First-principles data

## K2PdS2 (Pbam)
HSE06 results
remark: doubtful: it includes the strain energy of another functional's geometry
relative energy E_rel (reference: Immm structure): 20.61 meV per atom